Computed values

Task: estimate the rev-vdW-DF2 on r2SCAN+rVV10 geometries result for single strontium adatom on a suspended hexagonal SiO2 bilayer without defects (remark: not checked against measurements).
Answer: through-sheet diffusion barrier from where the atom lands 1.61 eV